Relaxed structures from a DFT study of these cases:
- an O vacancy with added S near the interface of amorphous Al2O3 on amorphous InGaZnO4
- an O vacancy near the interface of amorphous Al2O3 on amorphous InGaZnO4

They can include metastable forms and reference structures, such as a clean host or a free molecule. Learned potentials proposed many of the starting structures, and made any amorphous part.

A periodic cell (Al52Ga20In20O157SZn20, charge +6), relaxed in r2SCAN:
270
Lattice="11 0 0 0 11 0 0 0 25.6374" pbc="T T T"
O 0.286 9.953 0.246
O 5.485 7.15 0.295
O 7.57 9.53 0.26
Ga 8.214 3.858 0.486
In 2.543 3.992 0.626
Zn 3.618 0.551 0.726
Zn 7.18 0.352 0.886
Ga 5.652 5.365 1.096
O 8.88 5.448 1.149
In 9.415 9.131 1.118
O 5.997 3.308 1.212
In 3.489 7.535 1.153
O 1.353 7.76 1.165
In 10.905 6.189 1.258
O 3.823 5.41 1.441
O 9.097 2.707 1.625
O 3.318 9.831 1.604
O 3.178 2.23 1.671
Zn 10.996 2.921 1.741
O 0.442 1.003 1.777
Zn 1.447 9.691 1.896
O 0.913 4.536 2.197
O 5.776 0.363 2.311
O 8.723 10.745 2.37
Ga 5.714 2.179 2.595
O 9.637 7.619 2.59
O 6.355 5.713 2.821
Zn 8.4 5.944 3.027
Ga 10.319 0.359 3.079
O 4.279 7.751 3.098
Ga 2.823 2.085 3.465
Zn 8.806 2.949 3.538
O 0.337 9.794 3.508
In 4.22 9.931 3.517
O 7.111 2.161 3.814
O 1.022 6.778 3.751
O 4.555 2.786 3.912
Zn 4.918 4.812 3.926
Ga 1.292 4.935 4.02
Ga 10.718 8.051 4.048
In 7.317 0.015 4.158
O 2.891 0.432 4.191
O 9.363 4.626 4.23
O 1.535 3.051 4.277
Zn 2.863 7.171 4.34
In 6.014 7.424 4.315
O 10.029 1.52 4.454
O 5.976 9.486 4.486
O 3.151 5.235 4.617
O 7.916 6.963 4.975
Zn 1.563 10.289 5.043
O 2.911 8.917 5.135
O 6.15 4.37 5.45
O 8.737 10.073 5.385
Ga 5.719 2.552 5.493
Zn 0.121 2.946 5.62
O 0.81 4.93 5.949
In 8.296 5.049 5.936
O 10.645 8.207 5.856
O 6.579 1.017 5.965
O 4.976 6.931 6.084
In 9.712 0.561 6.414
In 2.76 4.149 6.458
O 4.161 2.474 6.624
In 8.611 8.3 6.594
O 0.736 10.805 6.716
Zn 0.238 6.557 6.774
O 9.737 2.634 6.99
In 3.82 8.387 6.953
Zn 2.752 1.009 7.082
O 1.508 2.522 7.102
Zn 5.666 5.471 7.209
O 9.334 6.365 7.377
O 4.082 10.52 7.352
O 1.718 7.706 7.603
O 7.383 4.415 7.703
In 6.28 10.901 7.659
O 6.987 8.917 7.793
Ga 0.728 9.287 7.783
O 8.396 0.444 8.079
O 4.038 4.63 8.09
In 8.057 2.565 8.416
Ga 4.426 2.757 8.547
O 10.06 9.084 8.621
O 6.061 1.899 8.653
In 0.2 3.054 8.68
Zn 8.402 5.553 8.963
O 5.974 6.212 9.09
O 4.143 8.408 9.054
O 3.258 1.31 9.229
O 1.875 9.829 9.265
Ga 3.792 10.313 9.255
O 9.386 3.851 9.521
Zn 2.209 7.74 9.584
In 6.268 8.211 9.627
O 10.777 1.281 9.759
O 1.727 3.894 9.789
Ga 4.587 5.346 9.916
O 5.59 10.464 9.899
In 9.28 10.862 9.893
Zn 1.447 0.465 10.12
Ga 9.965 7.9 10.11
O 8.299 7.082 10.204
O 4.544 3.487 10.371
O 0.497 6.98 10.361
Zn 6.096 1.364 10.557
O 8.036 1.44 10.595
O 3.188 6.407 10.663
Ga 2.799 2.837 10.943
O 9.763 9.371 11.3
In 9.328 2.8 11.429
In 1.325 5.338 11.392
O 2.102 1.292 11.696
O 5.481 5.94 11.787
Zn 7.524 6.184 11.829
O 3.339 9.337 11.785
Ga 4.228 7.475 11.894
O 5.878 8.485 11.882
O 0.068 3.649 11.961
Zn 5.011 10.342 12.148
O 5.223 1.267 12.251
O 8.145 4.402 12.261
O 2.732 4.017 12.387
Zn 4.462 4.558 12.63
O 10.101 1.185 12.908
Ga 0.954 1.193 13.095
Ga 9.782 8.829 13.055
O 8.299 7.636 13.192
Ga 2.3 9.074 13.313
O 3.28 7.342 13.446
O 0.526 8.234 13.502
Al 0.234 3.925 13.648
O 0.781 5.546 13.558
Ga 6.692 8.419 13.635
Ga 5.922 2.005 13.715
O 5.753 3.867 13.876
Al 8.006 4.017 13.931
O 6.339 10.2 13.933
O 1.494 10.686 13.98
O 7.712 2.256 14.147
O 1.016 2.53 14.387
O 9.698 3.948 14.605
Al 0.698 6.867 14.636
O 9.441 9.819 14.599
In 9.202 0.908 14.766
O 7.481 5.362 15.05
O 5.74 7.632 15.102
Al 5.722 5.028 15.223
Al 3.733 7.448 15.207
O 3.134 9.181 15.154
O 5.202 1.324 15.33
O 4.165 5.678 15.404
Al 6.099 10.809 15.53
O 10.199 7.012 15.633
Al 1.899 10.324 15.689
O 2.037 6.751 15.754
O 3.13 3.353 15.917
Al 9.831 8.777 15.975
Al 1.535 2.53 16.088
Al 2.614 5.079 16.116
Al 8.577 6.361 16.088
O 7.676 0.281 16.256
Al 10.178 3.768 16.276
O 2.123 0.917 16.413
Al 4.562 2.547 16.434
O 0.858 4.274 16.375
O 8.156 8.097 16.391
O 0.426 9.518 16.462
O 5.828 3.81 16.596
O 10.365 2.034 16.67
Al 6.352 8.022 16.801
O 5.574 9.753 16.813
O 8.954 4.755 17.121
O 4.237 7.633 17.4
Al 7.212 4.375 17.462
O 6.872 6.13 17.498
O 2.716 10.062 17.769
Al 7.636 0.588 17.932
O 2.826 5.192 17.932
Al 4.25 9.321 17.877
O 4.231 1.818 17.995
O 7.514 2.438 18.05
Al 2.548 0.9 18.225
O 1.448 2.545 18.172
Al 1.029 9.398 18.169
Al 10.827 1.627 18.529
Al 3.055 6.84 18.466
Al 1.517 4.277 18.647
O 1.519 7.714 18.585
O 6.717 8.382 18.599
O 9.22 0.529 18.724
O 10.329 8.885 18.746
O 0.833 0.129 18.837
O 0.15 5.407 18.838
O 9.636 3.098 19.024
O 6.308 0.292 19.117
Al 7.264 6.828 19.125
Al 10.857 7.22 19.25
O 8.99 6.634 19.262
S 8.203 2.711 19.435
Al 9.556 4.974 19.397
Al 4.963 1.445 19.541
O 7.638 4.224 19.464
O 4.54 9.367 19.67
Al 9.503 10.063 19.737
Al 6.328 9.563 19.824
O 3.405 0.696 20.032
O 3.631 6.636 20.157
O 6.14 6.169 20.341
O 1.946 4.184 20.412
O 7.971 9.832 20.448
O 0.416 1.889 20.454
O 5.933 2.597 20.628
O 1.797 9.603 20.734
Al 0.855 0.174 20.759
O 0.103 7.29 20.992
Al 3.494 10.063 21.006
Al 6.024 4.533 21.066
O 9.764 4.701 21.099
Al 2.922 5.419 21.201
Al 4.964 7.378 21.236
O 10.3 10.455 21.198
Al 1.252 2.955 21.537
O 6.174 8.687 21.465
O 4.349 4.497 21.758
Al 1.537 8.118 21.837
Al 0.073 5.745 21.985
O 3.522 8.435 22.024
Al 6.777 1.868 22.121
Al 7.572 9.582 22.147
O 1.848 6.287 22.275
O 8.399 2.449 22.438
O 7.16 4.843 22.421
O 1.056 0.386 22.529
O 6.752 0.143 22.629
O 2.662 2.446 22.559
Al 8.895 4.348 22.629
O 3.924 10.976 22.605
O 0.47 4.005 22.722
O 5.073 6.69 23.002
Al 10.578 10.287 22.98
Al 4.067 3.341 23.081
O 8.996 9.163 23.093
O 5.629 2.533 23.229
O 9.734 6.005 23.163
Al 2.506 0.82 23.306
O 0.666 8.815 23.296
Al 6.49 5.876 23.749
Al 4.098 8.055 23.677
Al 5.304 10.916 23.733
Al 9.236 7.532 23.86
Al 8.915 1.917 24.098
O 10.09 0.618 24.244
O 7.507 7.262 24.171
O 5.377 9.214 24.192
O 9.38 3.68 24.369
Al 0.184 3.986 24.454
O 4.049 3.569 24.797
O 2.79 8.056 24.775
O 2.216 0.518 24.964
Al 5.727 2.701 25.112
O 6.608 4.705 25.084
Al 1.005 8.407 25.073
O 5.171 0.899 25.177
O 7.53 1.964 25.195
Al 6.536 8.338 25.227
O 1.016 5.255 25.27
O 10.224 7.706 25.298
O 0.677 2.613 25.409
Al 0.543 0.776 25.579

A periodic cell (Al52Ga20In20O157SZn20, charge +4), relaxed in r2SCAN:
270
Lattice="11 0 0 0 11 0 0 0 25.6374" pbc="T T T"
O 7.552 9.531 0.244
O 0.274 9.944 0.227
O 5.501 7.175 0.36
Ga 8.223 3.838 0.457
In 2.526 3.989 0.6
Zn 3.597 0.561 0.713
Zn 7.042 0.333 0.795
Ga 5.642 5.373 1.092
O 8.852 5.435 1.147
In 3.48 7.536 1.139
In 9.399 9.132 1.092
O 5.959 3.315 1.215
In 10.883 6.175 1.235
O 1.333 7.754 1.153
O 3.804 5.415 1.404
O 9.104 2.715 1.636
O 3.313 9.833 1.598
O 3.146 2.228 1.671
Zn 0.001 2.906 1.719
O 0.432 0.986 1.758
Zn 1.438 9.692 1.871
O 0.907 4.526 2.189
O 5.768 0.358 2.326
O 8.738 10.71 2.393
Ga 5.741 2.178 2.601
O 9.632 7.607 2.564
O 6.34 5.684 2.837
Zn 8.394 5.917 3.032
Ga 10.328 0.342 3.081
O 4.273 7.74 3.092
Ga 2.827 2.067 3.469
Zn 8.83 2.929 3.546
O 0.355 9.777 3.505
In 4.221 9.918 3.512
O 1.025 6.752 3.732
O 7.131 2.143 3.82
O 4.564 2.757 3.919
Zn 4.94 4.778 3.964
Ga 1.298 4.91 4.014
Ga 10.72 8.029 4.015
In 7.334 10.989 4.143
O 2.885 0.41 4.195
O 9.36 4.612 4.247
O 1.536 3.031 4.284
Zn 2.857 7.148 4.316
In 6.005 7.396 4.319
O 10.053 1.5 4.468
O 5.989 9.457 4.457
O 3.161 5.215 4.613
O 7.912 6.934 4.97
O 2.921 8.881 5.131
Zn 1.565 10.244 5.056
O 8.743 10.068 5.407
Ga 5.718 2.51 5.515
O 6.161 4.325 5.489
Zn 0.139 2.941 5.656
O 10.638 8.174 5.817
O 0.83 4.924 5.946
O 6.58 0.97 5.957
In 8.289 5.027 5.955
O 5.001 6.881 6.107
In 9.727 0.55 6.436
In 2.78 4.141 6.475
O 4.158 2.44 6.624
In 8.627 8.275 6.582
O 0.76 10.78 6.736
Zn 0.249 6.556 6.761
O 9.746 2.622 7.017
In 3.835 8.344 6.95
Zn 2.767 0.979 7.085
O 1.518 2.527 7.137
Zn 5.666 5.437 7.293
O 4.113 10.454 7.317
O 9.352 6.345 7.38
O 1.718 7.703 7.607
O 7.409 4.41 7.744
In 6.312 10.864 7.666
O 7.007 8.863 7.781
Ga 0.764 9.302 7.863
O 8.418 0.422 8.102
O 4.035 4.591 8.117
In 8.075 2.55 8.465
Ga 4.416 2.728 8.573
O 6.07 1.887 8.656
In 0.229 3.044 8.735
O 10.083 9.072 8.652
Zn 8.457 5.536 8.991
O 3.287 1.213 9.148
O 4.165 8.366 9.057
O 5.97 6.16 9.173
Ga 3.837 10.268 9.232
O 1.91 9.797 9.319
O 9.416 3.833 9.573
Zn 2.227 7.669 9.573
In 6.296 8.181 9.637
O 10.85 1.229 9.732
O 5.653 10.424 9.836
O 1.719 3.895 9.888
In 9.322 10.869 9.928
Zn 1.563 0.512 10.113
Ga 4.634 5.293 10.093
O 8.308 7.062 10.228
Ga 9.966 7.9 10.153
O 4.532 3.423 10.387
O 0.491 6.962 10.378
Zn 6.106 1.302 10.56
O 8.059 1.457 10.582
O 3.188 6.397 10.692
Ga 2.837 2.94 11.091
O 9.76 9.369 11.332
In 9.314 2.793 11.521
In 1.259 5.347 11.483
O 2.172 1.343 11.711
O 3.382 9.345 11.816
O 5.45 5.925 11.861
Zn 7.523 6.168 11.882
Ga 4.236 7.515 11.876
O 5.904 8.487 11.905
O 0.056 3.63 12.072
O 5.283 1.241 12.273
O 8.228 4.438 12.348
Zn 5.032 10.334 12.32
O 2.733 4.134 12.475
O 10.111 1.15 12.893
Ga 0.964 1.208 13.072
Zn 4.27 4.912 13.098
Ga 9.78 8.865 13.107
O 8.318 7.644 13.202
Ga 2.281 9.038 13.291
O 3.282 7.28 13.425
O 0.522 8.21 13.498
O 0.682 5.542 13.623
Ga 5.936 2.099 13.708
Ga 6.705 8.37 13.682
Al 0.173 3.906 13.788
O 5.823 3.956 13.901
O 1.488 10.663 13.914
Al 8.031 4.016 14.017
O 6.316 10.126 14.019
O 7.749 2.237 14.089
O 1.072 2.515 14.365
O 9.438 9.849 14.643
Al 0.672 6.876 14.684
In 9.294 0.971 14.844
O 9.685 3.858 14.803
O 7.553 5.423 15.047
O 5.749 7.473 15.109
O 3.118 9.134 15.091
O 4.109 5.599 15.239
Al 3.697 7.412 15.23
O 5.259 1.351 15.306
Al 5.79 5.184 15.253
Al 1.916 10.309 15.624
Al 6.152 10.842 15.596
O 10.222 7.064 15.699
O 2.033 6.71 15.765
O 3.145 3.321 15.87
Al 9.824 8.821 16.044
Al 1.563 2.447 16.079
Al 2.593 5.013 16.12
Al 8.626 6.368 16.128
O 2.267 0.862 16.305
O 7.691 0.35 16.35
Al 4.594 2.569 16.41
O 0.873 4.21 16.392
O 8.155 8.108 16.373
O 0.458 9.537 16.419
O 10.484 1.84 16.505
Al 10.171 3.648 16.563
O 5.802 3.885 16.555
Al 6.389 7.995 16.811
O 5.558 9.682 16.769
O 8.89 4.833 17.178
O 4.142 7.579 17.332
Al 7.124 4.431 17.504
O 6.773 6.194 17.457
O 2.749 10.044 17.743
O 4.336 1.775 17.949
O 2.76 5.146 17.917
Al 4.25 9.251 17.861
Al 7.721 0.803 18.013
O 7.668 2.619 18.012
O 1.66 2.418 18.091
Al 1.032 9.438 18.125
Al 2.643 0.872 18.152
O 10.482 3.401 18.444
Al 2.938 6.808 18.426
Al 1.321 4.2 18.52
Al 10.925 1.665 18.553
O 1.496 7.81 18.611
O 6.723 8.376 18.601
O 10.25 8.928 18.64
O 0.856 0.103 18.839
O 9.29 0.65 18.784
O 0.24 5.638 18.841
O 6.357 0.316 19.103
Al 7.232 6.798 19.14
Al 9.695 4.864 19.2
O 8.945 6.538 19.242
Al 10.781 7.294 19.248
O 6.884 4.315 19.405
Al 4.983 1.431 19.536
S 8.076 3.164 19.505
O 4.549 9.313 19.657
Al 9.508 10.131 19.694
Al 6.351 9.592 19.792
O 3.435 0.654 19.989
O 3.578 6.657 20.107
O 1.866 4.172 20.339
O 0.412 1.872 20.438
O 6.089 6.347 20.424
O 7.992 9.828 20.433
Al 0.86 0.167 20.742
O 5.764 2.491 20.736
O 1.807 9.62 20.759
Al 5.938 4.627 20.987
O 9.757 4.666 20.989
O 10.999 7.391 21
Al 3.505 10.072 20.981
Al 2.855 5.412 21.094
Al 4.907 7.481 21.195
O 10.313 10.426 21.18
Al 1.225 2.975 21.49
O 6.115 8.823 21.497
O 4.289 4.534 21.725
Al 1.492 8.131 21.803
Al 0.011 5.765 21.872
O 3.497 8.446 22.023
Al 6.74 1.893 22.106
Al 7.573 9.631 22.128
O 1.778 6.291 22.174
O 8.378 2.453 22.437
O 7.125 4.828 22.354
O 1.03 0.393 22.529
O 2.635 2.459 22.53
Al 8.881 4.327 22.538
O 3.919 10.991 22.607
O 6.782 0.179 22.688
O 0.416 4.004 22.683
Al 4.057 3.345 23.033
O 5.064 6.72 23.01
Al 10.566 10.284 22.958
O 9.684 5.997 23.08
O 8.979 9.171 23.09
Al 2.49 0.836 23.281
O 5.618 2.544 23.269
O 0.655 8.818 23.294
Al 6.48 5.865 23.691
Al 4.081 8.067 23.664
Al 5.304 10.925 23.727
Al 9.22 7.522 23.813
Al 8.89 1.923 24.079
O 10.066 0.62 24.239
O 7.495 7.245 24.163
O 5.341 9.227 24.224
O 9.36 3.691 24.355
Al 0.161 3.986 24.413
O 4.002 3.554 24.768
O 2.775 8.041 24.769
O 2.209 0.529 24.948
Al 5.705 2.74 25.104
O 6.563 4.709 25.061
Al 0.987 8.393 25.052
O 5.202 0.888 25.208
O 7.527 2.005 25.213
Al 6.524 8.328 25.208
O 0.987 5.25 25.252
O 10.201 7.688 25.269
O 0.658 2.615 25.386
Al 0.523 0.774 25.55

A periodic cell (Al52Ga20In20O157SZn20, charge +6), relaxed in HSE06:
270
Lattice="11 0 0 0 11 0 0 0 25.6374" pbc="T T T"
O 7.572 9.522 0.214
O 0.236 9.935 0.179
O 5.459 7.25 0.321
In 2.539 4 0.624
Zn 3.625 0.582 0.713
Zn 6.956 0.254 0.799
Ga 8.155 3.566 0.772
Ga 5.637 5.469 1.044
O 8.829 5.229 1.148
In 3.444 7.568 1.135
O 1.311 7.746 1.125
In 9.393 9.108 1.107
O 6.161 3.287 1.24
In 10.857 6.13 1.185
O 3.814 5.44 1.364
O 3.295 9.849 1.6
O 3.194 2.251 1.687
O 0.486 0.913 1.758
O 9.204 2.51 1.818
Zn 0.081 2.862 1.773
Zn 1.413 9.736 1.835
O 0.913 4.54 2.169
O 5.711 0.367 2.307
O 8.715 10.634 2.422
O 9.63 7.521 2.514
Ga 5.74 2.166 2.618
O 6.322 5.727 2.794
Ga 10.295 0.337 3.047
Zn 8.367 5.877 3.001
O 4.256 7.749 3.076
Ga 2.837 2.065 3.48
O 0.317 9.746 3.467
In 4.178 9.923 3.515
Zn 8.858 2.866 3.706
O 1.046 6.744 3.73
O 7.122 2.105 3.838
O 4.572 2.766 3.918
Zn 4.944 4.79 3.94
Ga 1.316 4.912 4.002
Ga 10.719 7.991 3.965
O 2.874 0.422 4.228
O 1.49 3.024 4.206
In 7.319 10.982 4.181
O 9.311 4.615 4.256
Zn 2.867 7.145 4.323
In 5.983 7.432 4.3
O 5.955 9.482 4.426
O 10.084 1.434 4.494
O 3.166 5.196 4.616
O 7.867 6.967 4.965
Zn 1.516 10.222 5.019
O 2.908 8.891 5.124
Ga 5.719 2.534 5.518
O 6.157 4.348 5.464
O 8.691 10.085 5.461
Zn 0.179 2.923 5.654
O 10.598 8.162 5.758
O 0.848 4.926 5.936
In 8.261 5.089 5.935
O 6.576 1.003 5.988
O 4.975 6.923 6.084
In 9.738 0.528 6.451
In 2.783 4.173 6.49
O 4.172 2.488 6.638
In 8.608 8.282 6.559
Zn 0.244 6.578 6.72
O 0.75 10.774 6.719
In 3.819 8.381 6.934
Zn 2.804 1.004 7.044
O 9.78 2.593 7.011
O 1.547 2.541 7.12
Zn 5.657 5.469 7.253
O 4.135 10.485 7.31
O 9.339 6.377 7.356
O 1.708 7.737 7.595
O 7.409 4.427 7.706
In 6.329 10.889 7.676
O 7.027 8.907 7.806
Ga 0.769 9.329 7.866
O 8.419 0.459 8.116
O 4.04 4.618 8.119
In 8.075 2.572 8.399
Ga 4.422 2.742 8.581
O 6.083 1.92 8.677
In 0.228 3.022 8.7
O 10.094 9.115 8.658
Zn 8.463 5.549 8.952
O 4.16 8.399 9.03
O 5.962 6.194 9.14
O 3.284 1.248 9.159
Ga 3.836 10.307 9.2
O 1.925 9.83 9.308
O 9.405 3.824 9.518
Zn 2.226 7.726 9.568
In 6.269 8.197 9.606
O 10.851 1.248 9.753
O 1.704 3.908 9.836
O 5.62 10.447 9.87
In 9.329 10.886 9.918
Ga 4.593 5.331 9.998
Zn 1.558 0.517 10.131
Ga 9.956 7.923 10.124
O 8.314 7.065 10.206
O 4.493 3.473 10.391
O 0.488 7.004 10.366
Zn 6.145 1.329 10.561
O 8.085 1.435 10.631
O 3.181 6.424 10.682
Ga 2.788 2.942 11.046
O 9.741 9.376 11.324
In 9.318 2.834 11.447
In 1.272 5.382 11.4
O 2.139 1.363 11.734
O 5.445 5.943 11.821
Zn 7.503 6.186 11.825
O 3.352 9.346 11.842
Ga 4.218 7.516 11.892
O 5.885 8.483 11.88
O 0.054 3.671 11.975
Zn 5.02 10.349 12.19
O 5.28 1.262 12.26
O 8.146 4.415 12.289
O 2.682 4.126 12.455
O 10.126 1.217 12.94
Zn 4.344 4.766 12.871
Ga 0.976 1.213 13.123
Ga 9.773 8.83 13.073
O 8.294 7.642 13.204
Ga 2.3 9.074 13.347
O 3.3 7.332 13.462
O 0.523 8.255 13.538
O 0.71 5.585 13.558
Ga 6.686 8.409 13.639
Ga 5.912 2.064 13.713
Al 0.244 3.942 13.657
O 5.731 3.908 13.921
Al 8.03 4.035 13.957
O 6.324 10.178 13.956
O 1.514 10.702 13.995
O 7.707 2.281 14.157
O 1.038 2.562 14.403
O 9.714 3.946 14.625
O 9.441 9.832 14.611
In 9.181 0.914 14.749
Al 0.684 6.88 14.66
O 7.509 5.36 15.086
O 5.753 7.604 15.116
Al 3.731 7.447 15.226
O 3.123 9.174 15.167
O 5.211 1.349 15.326
Al 5.753 5.058 15.278
O 4.164 5.663 15.371
Al 6.097 10.83 15.531
O 2.04 6.737 15.75
O 10.2 7.028 15.671
Al 1.9 10.331 15.707
O 3.131 3.358 15.929
Al 9.835 8.792 15.986
Al 1.533 2.535 16.11
Al 2.621 5.078 16.123
Al 8.582 6.372 16.137
O 7.671 0.302 16.253
Al 10.194 3.773 16.291
O 2.126 0.924 16.419
Al 4.569 2.563 16.438
O 0.872 4.283 16.41
O 8.164 8.115 16.404
O 0.427 9.528 16.469
O 5.83 3.83 16.634
O 10.391 2.046 16.679
Al 6.367 8.043 16.793
O 5.575 9.757 16.804
O 8.977 4.758 17.14
O 4.216 7.636 17.375
Al 7.24 4.372 17.469
O 6.901 6.128 17.488
O 2.712 10.069 17.759
Al 7.646 0.604 17.929
O 2.84 5.207 17.925
Al 4.243 9.322 17.857
O 4.232 1.821 17.987
O 7.539 2.45 18.049
Al 2.55 0.907 18.227
O 1.46 2.549 18.179
Al 1.029 9.408 18.176
Al 10.836 1.633 18.527
Al 3.05 6.851 18.462
Al 1.521 4.292 18.62
O 1.518 7.723 18.579
O 6.692 8.364 18.59
O 9.226 0.537 18.713
O 10.328 8.888 18.737
O 0.831 0.137 18.838
O 0.156 5.418 18.837
O 9.643 3.095 19.036
O 6.311 0.304 19.102
Al 7.26 6.821 19.125
Al 10.857 7.225 19.24
O 8.987 6.631 19.262
S 8.212 2.726 19.428
Al 9.569 4.979 19.404
Al 4.964 1.452 19.526
O 7.66 4.221 19.457
O 4.533 9.376 19.646
Al 9.507 10.072 19.72
Al 6.321 9.569 19.795
O 3.414 0.7 20.016
O 3.637 6.643 20.146
O 6.131 6.162 20.333
O 1.978 4.204 20.377
O 7.968 9.826 20.408
O 0.432 1.894 20.457
O 5.912 2.619 20.611
O 1.786 9.616 20.71
Al 0.84 0.179 20.764
O 0.099 7.296 20.973
Al 3.485 10.077 20.984
Al 5.993 4.537 21.076
O 9.791 4.687 21.099
Al 2.923 5.438 21.202
Al 4.953 7.404 21.213
O 10.281 10.464 21.191
O 6.169 8.702 21.431
Al 1.282 2.985 21.496
O 4.332 4.506 21.794
Al 1.519 8.135 21.815
Al 0.086 5.759 21.979
O 3.51 8.47 21.993
Al 6.761 1.883 22.091
Al 7.563 9.599 22.107
O 1.855 6.332 22.251
O 8.371 2.454 22.387
O 7.143 4.848 22.41
O 1.047 0.348 22.532
O 2.66 2.415 22.513
O 6.745 0.158 22.586
Al 8.887 4.377 22.616
O 3.92 10.992 22.596
O 0.585 4.061 22.693
O 5.044 6.737 22.967
Al 10.555 10.28 22.975
Al 4.042 3.309 23.081
O 9.721 6.034 23.113
O 8.961 9.162 23.075
O 5.613 2.513 23.22
Al 2.491 0.812 23.291
O 0.624 8.794 23.275
Al 4.074 8.102 23.648
Al 6.428 5.88 23.709
Al 5.312 10.954 23.7
Al 9.204 7.53 23.832
Al 8.943 1.97 24.034
O 10.069 0.63 24.204
O 9.457 3.679 24.236
O 7.477 7.234 24.162
O 5.373 9.248 24.15
Al 0.21 3.956 24.408
O 3.975 3.427 24.804
O 2.772 8.09 24.751
O 2.222 0.518 24.954
O 6.304 4.73 25.016
Al 0.972 8.39 25.047
Al 5.746 2.8 25.088
O 5.282 0.893 25.196
O 7.597 2.09 25.195
O 1.013 5.226 25.25
Al 6.521 8.353 25.174
O 10.174 7.674 25.286
O 0.655 2.591 25.407
Al 0.528 0.759 25.543
